An O atom (bonded to 1 In, 1 Ga and 2 Zn at 1.84 to 2.25 Å) in low-density a-InGaZnO4 (ρ = 4.75 g/cm³) (pristine structure from quench run 6) was studied in r2SCAN with semicore states (remark: such values missed their lab check; a learned potential made the glass), where its quadrupole coupling C_Q of ¹⁷O equals -2.73 MHz.